First-principles data

formula; space group; system; method; result
hexagonal Ta4SnC2As; #187; Ta_i⁰ defect, 32-atom host supercell; TASK; density of states within about 0.4 eV of the Fermi level 0.322 states/eV per atom
(101) tetragonal TaMoN surface; #129; slab thickness = 8.6 Å; DFT-PBEsol; surface energy 3.53 J/m2
ScMnFe2C; P4/mmm; -; DFT-PBEsol; "lattice constant a 3.806 Å; lattice constant c 3.796 Å"
B2 TiRu; #221; La_Ti defect, dopant: La, 25%; DFT-r2SCAN; density of states within about 0.4 eV of the Fermi level 0.484 states/eV per atom